First-principles data

According to HSE06, HfCrPt$_4$ (Pmmm) (constrained to the HfMoPt$_4$ lattice) has a theoretical band gap of 0.0 eV. At the r2SCAN level, Ti2CuAl (Amm2) (on the lattice of Sc2CuAl) shows a mean distance to the nearest neighbour of 2.687 Å and a mean distance from the Ti site to its 13 nearest neighbours of 3.082 Å.